Calculated properties

## Fe5Ag3PtNi in Pmm2
DFT-PBEsol results
average distance between Ag and its 12 nearest neighbours: 2.693 angstrom

## Ni7Cu2 in P-62m, (10-10) surface, 17.6 Å film
EAM (force field) results
surface energy: 2.8 J m-2

## BaZn2AsSb in P4/nmm
DFT (LDA) results
min. optical phonon freq. at Γ (imag. as negative): 58.43 1/cm

## Ge4SSeSn4Te6 in Pm, No. 6
DFT-r2SCAN results
remark: doubtful: it includes the strain energy of another functional's geometry
heat of formation: -0.1 eV/atom

## wurtzite ZnS in P63mc, Ni substituting for Zn, 1 in 18
DFT-HSE06 results
remark: doubtful
theoretical widest band gap in the vicinity of the Fermi level: 1.287 eV
theoretical energy separation between the highest filled and lowest empty states: 1.287 eV
measured: undoped ZnS (2H, P63mc): band gap = 3.91 eV (2 K, gap at Gamma)

## GaN4PZn2 in I-4, No. 82
vdW-DF2 results
directionally averaged hole effective mass (harmonic mean): 1.074 m0

## NbPd2 in I4/mmm, No. 139, (110) face, film thickness 7.1 Å
r2SCAN+rVV10 results
surface energy: 2.1 J m-2

## GeO8Ti3 in P2, No. 3, neutral O-site vacancy (V_O) (site 3 of 4), 24-site supercell
DFT-HSE06 results
average outward movement of the atoms coordinating the defect site: -0.040 angstrom
maximum host-atom displacement Δr_max: 0.526 angstrom

## CaIr2Sn2 in P4/nmm, No. 129, (110) face, film thickness 8.7 Å
DFT-r2SCAN results
average nearest-neighbor distance: 2.684 angstrom
slab thickness between the outermost nuclei: 7.509 angstrom
minimum interatomic distance: 2.569 angstrom

## La2BiO2 in I4/mmm, Nb substituting for Bi, 1 in 5
DFT-PBEsol results
substitution energy E_sub: 5.1 eV

## GeSi6Sn5 in Cm, No. 8, neutral Si-site vacancy (V_Si) (site 4 of 6), relative to the pure elements, supercell of 36 atoms
vdW-DF3-opt1 results
remark: doubtful: it includes the strain energy of another functional's geometry
E_form: 0.7 eV

## S4SeTeW3 in Imm2, No. 44
rev-vdW-DF2 results
average distance between Te and its 3 nearest neighbours: 2.712 angstrom

## BBaPd4 in Pnma, No. 62, (001) face, film thickness 11.9 Å
DFT-HSE06 results
density of electronic states g(E) within roughly 0.2 eV on either side of the Fermi level: 0.180 states/eV per atom

## Co3FeSi4Y2 in P-4m2, No. 115
DFT-HSE06 results
density of electronic states g(E) within roughly 0.4 eV on either side of the Fermi level: 0.277 states/eV per atom

## CNb2 in P-3m1, No. 164
optB88-vdW results
remark: doubtful
average electron speed at the Fermi level: 2.699 10⁵ m/s

## Mo4As5P in Cm
DFT-PBEsol results
density of electronic states g(E) within roughly 0.4 eV on either side of the Fermi level: 0.435 states/eV per atom
excess enthalpy over a mechanical mixture of C2/m Mo2P3 and C2/m Mo2As3: -6.798 meV atom⁻¹